Computed values

compound & space group & system & functional & remark & result \\
\hline
monoclinic ZrO2 & - & defect pair of N at the O position and Al at the Zr position (NO–AlZr), charge +3, spin 1/2, on the O site with 3 Zr at a mean 2.09 Å, about C1 symmetry, nucleus: O with 1 Al at 1.84 Å and 3 Zr at 2.21 to 2.28 Å, 2.63 Å from the atom with the most spin & DD-PBE0 on HSE06 geometries & the sign means little, as η is near 1 & quadrupolar coupling constant χ of oxygen-17 1.04 MHz \\
alpha-Al2O3 & R-3c & Ga on Al's site next to interstitial Cu, charge +2, spin 1/2, about C1 symmetry, nucleus: O with 4 Al at 1.89 to 2.10 Å and 1 Cu at 2.00 Å, 2.0 Å from the atom with the most spin & r2SCAN on HSE06 geometries & - & quadrupolar coupling constant χ of oxygen-17 1.87 MHz; ∫(ρ↑ − ρ↓) dV over the atom's Voronoi cell 0.046 electrons \\
monoclinic hafnium oxide & - & technetium substituting for hafnium, charge -2, spin 1/2, about C1 symmetry, nucleus: O with 2 Hf at 1.98 to 2.08 Å and 1 Tc at 2.08 Å, 2.08 Å from the atom with the most spin & r2SCAN on HSE06 geometries & - & quadrupolar coupling constant χ of oxygen-17 -1.62 MHz; ∫(ρ↑ − ρ↓) dV over the atom's Voronoi cell 0.025 electrons \\
ZrHfO4 & Pc, monoclinic & defect pair of Ta at the Hf position and La at the Zr position (TaHf–LaZr), polar orthorhombic phase, Hf and Zr in alternate (001) planes, charge -1, spin 1/2, about C1 symmetry, nucleus: O with 1 Ta at 2.14 Å, 2 Zr at 2.14 to 2.29 Å and 1 Hf at 2.20 Å, 2.14 Å from the atom with the most spin & DD-PBE0 on HSE06 geometries & the sign means little, as η is near 1 & quadrupolar coupling constant χ of oxygen-17 -1.05 MHz \\